Simulation summary

compound; system; functional; remark; thermodynamic threshold energy at 0 K [eV]
gas-phase dissociative electron attachment e⁻ + BMe2(StBu) → BMe(StBu)⁻ + CH3; -; B2GP-PLYP-D3(BJ)//ωB97X-D3(BJ); not checked against measurements; 3.70
gas-phase dissociative ionization e⁻ + SiH3CH2SiH2Me → SiH3CH2SiHCH3⁺ (rearranged) + H + 2 e⁻; parent molecule: 1,3-disilabutane; PBE0-D3(BJ)//ωB97X-D3(BJ); not checked against measurements; 9.96